First-principles data

crystal & space group & system & method & result \\
\hline
GeSb4Se7 & P-3m1 & +1.5% uniaxial strain along [1-100] & SCAN+rVV10 & elastic strain energy 1.319 meV per atom; uniaxial tensile stress (negative in compression) 1.134 GPa \\
ZrTa$_3$Si$_2$C$_6$ & P3m1 & - & GGA-PBEsol & average volume per atom 13 Å³ per atom \\
rhombohedral WCoY₂O₆ & R-3, #148 & - & HSE & calculated electronic band gap 1.1 eV \\
Zr$_4$VN$_5$ & R$\bar{3}$m & - & BEEF-vdW & density of states within about 0.2 eV of the Fermi energy 0.490 states/eV per atom \\